Computed values

crystal  method  remark  result
P63/mmc Tl(10-10) on P212121 Ag2GeO3(010)  r²SCAN+rVV10  this method failed a lab check: work of separation  ideal work of separation 1.43 J/m²
α-Al(110) on InSe(0001) (P$\bar{6}$m2)  r²SCAN+rVV10  this method failed a lab check: work of separation  ideal work of separation 0.327 J/m²
HfTi on an a-HfO$_{2}$ substrate  r²SCAN with HSE06 band edges  a learned potential made the glass; doubtful  φ$_{Bp}$ 4.30 eV
bcc K(110) on hexagonal PrBr$_{3}$(10$\bar{1}$0)  r²SCAN+rVV10  this method failed a lab check: work of separation  ideal work of separation 0.399 J/m²
bilayer with InOBr on top of BiOBr  r²SCAN+rVV10 with HSE06 band edges  -  band offset CBM(InOBr) − CBM(BiOBr) 0.536 eV
SnSe2 on GaS  HSE06 with r²SCAN's spin-orbit shift  -  calculated E$_{g}$(GaS) 3.30 eV; calculated E$_{g}$(SnSe$_{2}$) 1.45 eV
trigonal PtSe$_{2}$(0001) on monoclinic Nb$_{2}$O$_{5}$(100), lattice match 2  r²SCAN+rVV10  -  d$_{min}$ (film–substrate) 2.93 Å; interfacial dipole shift -0.221 eV
Ir(111) deposited on KBr(001) (rock salt structure)  r²SCAN+rVV10 with HSE06 band edges  -  φ$_{Bn}$ 2.93 eV
orthorhombic V$_{2}$B$_{3}$(010)/tetragonal LaCuOSe(100) interface  r²SCAN+rVV10 with HSE06 band edges  this method failed a lab check: a barrier's change between two metals on one substrate  φ$_{Bn}$ 0.878 eV; φ$_{Bp}$ 1.75 eV
cubic Li$_{2}$Se(110) deposited on tetragonal CuInSe$_{2}$(110)  r²SCAN+rVV10 with HSE06 band edges  -  band offset VBM(Li$_{2}$Se) − VBM(CuInSe$_{2}$) -1.04 eV; band offset CBM(Li$_{2}$Se) − CBM(CuInSe$_{2}$) 1.90 eV
R32 Ni3S2(01-12) on Pnma P2O5(100)  r²SCAN+rVV10  -  d$_{min}$ (film–substrate) 2.17 Å; interfacial dipole shift 0.986 eV
hexagonal Ru(10$\bar{1}$0) on trigonal BaZnO$_{2}$(10$\bar{1}$0)  r²SCAN+rVV10  -  d$_{min}$ (film–substrate) 1.93 Å; interfacial dipole shift 1.07 eV